revTPSS run on AuPd (R-3m), neutral Pd_Au, in the palladium-rich limit, using a cell of 32 atoms (remark: doubtful: it includes the strain energy of another functional's geometry) finished: energy of formation = 0.14 eV
PBE+D3 run on Sn3GeO8 (Immm), neutral O vacancy (site 2 of 3), 24-atom cell, from the pure elements (remark: doubtful: it includes the strain energy of another functional's geometry) finished: energy of formation = 3.42 eV
BLYP+D3 run on In7PAs6 (R3), neutral Cu_i, supercell size: 28 atoms, reference: pure elements (remark: doubtful: it includes the strain energy of another functional's geometry) finished: energy of formation = 2.53 eV
MACE-MPA-0 (machine-learned potential) run on ZnMgO2 (P3m1), neutral V_O (site 5 of 6), supercell size: 48 atoms, reference: pure elements finished: energy of formation = 4.28 eV
LAK run on AlNbTiC (P-3m1), neutral C_i, supercell size: 32 atoms, reference: pure elements (remark: doubtful: it includes the strain energy of another functional's geometry) finished: energy of formation = 1.83 eV
PBE+D2 run on GeSb2Se2Te2 (R3m), neutral V_Te (next to 6 Sb), supercell size: 28 atoms, reference: pure elements (remark: doubtful: it includes the strain energy of another functional's geometry) finished: energy of formation = 1.74 eV
DFT (PBEsol) run on GaIn3P4 (R3m), neutral V_In (site 2 of 3), supercell size: 32 atoms, reference: pure elements (remark: doubtful) finished: energy of formation = 3.94 eV
MACE-MPA-0 (machine-learned potential) run on NiCoSi4 (P4/mmm), neutral V_Co, supercell size: 24 atoms, reference: pure elements finished: energy of formation = 3.08 eV
PET-OMat-S (machine-learned potential) run on theta-CuAl2, neutral N_i, in the copper-rich limit, using a cell of 24 atoms finished: energy of formation = -1.42 eV
r2SCAN meta-GGA run on Al2Ti5C3 MAX phase, neutral V_Ti (site 1 of 3), supercell size: 40 atoms, reference: pure elements (remark: doubtful: it includes the strain energy of another functional's geometry) finished: energy of formation = 7.79 eV
r2SCAN meta-GGA run on YRu3AlSi (P-6m2), neutral Al-on-Y antisite, 36-atom cell, from the pure elements finished: energy of formation = 3.25 eV
SevenNet-0 (machine-learned potential) run on CdSbS2Br (C2/m), neutral V_Br, supercell size: 30 atoms, reference: pure elements finished: energy of formation = 1.19 eV
MACE-MPA-0 (machine-learned potential) run on TiBaO3 (Pm), neutral V_Ba, supercell size: 30 atoms, reference: pure elements finished: energy of formation = 8.23 eV
PBE+D3 run on Cd2SSe (R3m), neutral Se_S, supercell size: 28 atoms, reference: pure elements (remark: doubtful: it includes the strain energy of another functional's geometry) finished: energy of formation = 0.21 eV
MACE-MPA-0 (machine-learned potential) run on WMo3S3Te5 (Cm), neutral Mo vacancy (site 3 of 3), 24-atom cell, from the pure elements (remark: doubtful: it includes the strain energy of another functional's geometry) finished: energy of formation = 3.86 eV
r2SCAN meta-GGA run on Al3PAs2 (I-4m2), neutral V_As, supercell size: 54 atoms, reference: pure elements (remark: doubtful: it includes the strain energy of another functional's geometry) finished: energy of formation = 4.55 eV
DFT-LDA run on Ti2WNbO8 (Pm), neutral V_Ti (site 1 of 2), supercell size: 24 atoms, reference: pure elements finished: energy of formation = 5.97 eV
r2SCAN+D4 run on LaIn2N3 (P-3m1), neutral In-on-La antisite, 24-atom cell, from the pure elements (remark: doubtful: it includes the strain energy of another functional's geometry) finished: energy of formation = 3.01 eV
r2SCAN+rVV10 run on InSc4Y3N8 (Pmmm), neutral Y_Sc, supercell size: 32 atoms, reference: pure elements finished: energy of formation = 0.21 eV
DFT (PBE) run on RuCaN2 (R3m), neutral V_Ca, supercell size: 28 atoms, reference: pure elements finished: energy of formation = 2.25 eV
rVV10 run on Mo3WS8 (Imm2), neutral Mo interstitial, 24-atom cell, from the pure elements (remark: doubtful: the cells may differ in a second way, such as a distortion that only some of them made, so their differences needn't come from the stated change) finished: energy of formation = 2.56 eV
MACE-MPA-0 (machine-learned potential) run on Al2PAs (Cm), neutral Al vacancy (site 2 of 6), 48-atom cell, from the pure elements finished: energy of formation = 3.49 eV
DFT (PBE) run on Al10MoNb (R-3), neutral Mo_Al (next to 9 Al and 3 Nb), supercell size: 48 atoms, reference: pure elements finished: energy of formation = 0.27 eV
DFT (PBE) run on AlGaIn2P4 (P3m1), neutral Ga_i, supercell size: 32 atoms, reference: pure elements (remark: doubtful: it includes the strain energy of another functional's geometry) finished: energy of formation = 2.70 eV
r2SCAN meta-GGA run on Ni3PdRu4Si4 (Pm), neutral Pd_Si (next to 2 Ni, 2 Pd and 5 Ru), supercell size: 24 atoms, reference: pure elements finished: energy of formation = 2.83 eV
r2SCAN meta-GGA run on MoSi3C4 (P3m1), neutral V_C (site 3 of 4), supercell size: 32 atoms, reference: pure elements finished: energy of formation = 1.02 eV
PET-OMAD-S (machine-learned potential) run on Zr2Hf2N3 (R3m), neutral V_N (next to 6 Zr), supercell size: 28 atoms, reference: pure elements finished: energy of formation = 4.03 eV
DFT (PBE) run on bronze-phase TiO2, neutral V_Ti (6-fold site), in the oxygen-rich limit, using a cell of 36 atoms finished: energy of formation = 6.31 eV
DFT (PBE) run on PdBa2O3 (Immm), neutral V_Pd, supercell size: 30 atoms, reference: pure elements finished: energy of formation = 1.16 eV
r2SCAN meta-GGA run on spinel Ga2ZnO4, neutral V_Ga, supercell size: 28 atoms, reference: pure elements finished: energy of formation = 9.67 eV
DFT (PBE) run on Lu2TaNbO8 (P2), neutral Lu vacancy (site 2 of 2), 24-atom cell, from the pure elements (remark: doubtful: it includes the strain energy of another functional's geometry) finished: energy of formation = 14.01 eV
DFT (PBE) run on Al6As3SbP2 (Cm), neutral Sb_P, supercell size: 36 atoms, reference: pure elements (remark: doubtful: it includes the strain energy of another functional's geometry) finished: energy of formation = 1.47 eV